{"compound": "RhInO4", "space_group": "P21/c", "method": "AM05", "density of states within about 0.4 eV of the Fermi energy [states/eV per atom]": 0.656}
{"compound": "PbPtS", "space_group": "Pca21, No. 29", "system": "on the lattice of PtSnS", "method": "DFT-PBEsol", "computed band-gap energy [eV]": 0.00}
{"compound": "W2ZrTa3", "space_group": "P4/mmm, No. 123", "system": "+1% uniaxial strain along [001]", "method": "PET-OMAD-S (machine-learned potential)", "remark": "without LO-TO splitting", "highest optical phonon frequency at Γ [cm-1]": 180}
{"compound": "PbSiO4", "space_group": "C2221", "method": "LAK", "remark": "doubtful: it relaxed to a cell whose proportions differ from the given one's by over 8%", "enthalpy of formation [eV/atom]": -1.83}
{"compound": "Ti2PdRhZn2In2", "space_group": "P-4m2", "method": "DFT-PBEsol", "remark": "without LO-TO splitting", "highest optical phonon frequency at Γ [cm-1]": 247}
{"compound": "SnMgP2", "space_group": "I-42d, No. 122", "system": "+1.2% uniaxial strain along [110]", "method": "DFT-r2SCAN", "min. optical phonon freq. at Γ (imag. as negative) [cm-1]": 91.19, "one-third of the trace of the high-frequency dielectric tensor": 8.134, "long-wavelength refractive index n_∞ averaged over polarisation directions": 2.852}
{"compound": "ordered ReS0.5Te1.5", "space_group": "P-3m1, No. 164", "method": "DFT-r2SCAN", "remark": "doubtful: it includes the strain energy of another functional's geometry", "enthalpy of formation [eV/atom]": 0.10}
{"compound": "Ag2SrGeS4", "space_group": "I222, No. 23", "method": "DFT-r2SCAN", "enthalpy of formation [eV/atom]": -0.91}
{"compound": "ordered BaZnGe0.5Sn0.5", "space_group": "P-6m2, No. 187", "method": "MACE-MPA-0 (machine-learned potential)", "min. optical phonon freq. at Γ (imag. as negative) [cm-1]": 58.79}
{"compound": "InGeO3", "space_group": "P-31m, No. 162", "method": "r2SCAN+D3(BJ)-ATM", "total (electronic + ionic) dielectric constant": 8.7}
{"compound": "Ni2RuIrSi2", "space_group": "P4mm, No. 99", "method": "DFT-PBEsol", "total magnetic moment per atom [μ_B/atom]": 0.03}
{"compound": "ScAuGaAl4", "space_group": "P4/mmm", "method": "HSEsol+SOC", "computed band-gap energy [eV]": 0.00}
{"compound": "GaZn2AgSe4", "space_group": "I-42m, No. 121", "system": "+2.4% uniaxial strain along [110], other dimensions held", "method": "DFT-r2SCAN", "min. optical phonon freq. at Γ (imag. as negative) [cm-1]": 47.34}
{"compound": "InPdIrHf", "space_group": "F-43m, No. 216", "method": "HSE12s+SOC", "density of states within about 0.2 eV of the Fermi energy [states/eV per atom]": 0.460, "average Fermi velocity [10⁵ m/s]": 5.960}
{"compound": "W3MoS3Se5", "space_group": "P3m1", "system": "+2% biaxial strain in the (0001) plane, other dimensions held", "method": "HSE06+D3(BJ)", "computed minimum direct energy gap [eV]": 1.067}
{"compound": "Cu4CaAs2", "space_group": "R-3m, No. 166", "system": "+4.5% shear strain between [0001] and [1-100]", "method": "DFT-r2SCAN", "mean nearest-neighbour (NN) spacing [Å]": 2.499, "shortest bond length from Cu to its first coordination sphere [Å]": 2.413, "d_max from Cu to its first coordination shell [Å]": 3.141}
{"compound": "AlPtRuTi", "space_group": "I-4m2, No. 119", "method": "DFT-r2SCAN", "D_calc [g cm⁻³]": 10.73, "mean nearest-neighbour (NN) spacing [Å]": 2.664, "average distance from Ru to its 12 nearest neighbors [Å]": 2.750}
{"compound": "CaRb2Cl2I2", "space_group": "I4/mmm, No. 139", "system": "-1% biaxial strain in the (001) plane", "method": "PET-MAD-S 1.6 (machine-learned potential)", "strain energy per atom [meV/atom]": 1.247, "average in-plane normal stress (+ tensile, − compressive) [GPa]": -0.534}
{"compound": "Cs2PdBr3Cl", "space_group": "Amm2", "method": "AM05", "min. optical phonon freq. at Γ (imag. as negative) [cm-1]": 49.47}
{"compound": "YNaAs2O7", "space_group": "C2, No. 5", "method": "optB88-vdW", "remark": "doubtful: it includes the strain energy of another functional's geometry", "enthalpy of formation [eV/atom]": -2.15}
{"compound": "ordered Ba0.5Sr0.5SnN2", "space_group": "I-4, No. 82", "system": "-1% uniaxial strain along [110]", "method": "DFT-PBEsol", "min. optical phonon freq. at Γ (imag. as negative) [cm-1]": 105.8}
{"compound": "WTiSc", "space_group": "Imma, No. 74", "method": "vdW-DF3-opt2", "density of states within about 0.2 eV of the Fermi energy [states/eV per atom]": 2.068}
{"compound": "Ga4Ta3HfSb4", "space_group": "I4mm, No. 107", "method": "r2SCAN+rVV10", "enthalpy of formation [eV/atom]": -0.23}
{"compound": "PtMo", "space_group": "P-6m2, No. 187", "method": "optB88-vdW", "density of states within about 0.2 eV of the Fermi energy [states/eV per atom]": 0.781, "average Fermi velocity [10⁵ m/s]": 5.610, "unscreened plasma energy averaged over polarisation directions [eV]": 7.010, "Drude plasma frequency for light polarized in the basal plane [eV]": 7.209, "ħω_p,c [eV]": 6.595, "directionally averaged resistivity–mean free path product [10⁻¹⁶ Ω m²]": 6.340}